{"formula": "WAu2S4", "sg": "P-42m, No. 111", "xc": "MACE-MPA-0+D3(BJ) (machine-learned potential)", "bulk modulus [GPa]": 33}
{"formula": "CdTe", "case": "(110) facet, 11.7 Å slab", "measured": "ionisation energy 5.78 eV ((110) face, photothreshold)", "xc": "r2SCAN+D4", "ionization energy [eV]": 5.51}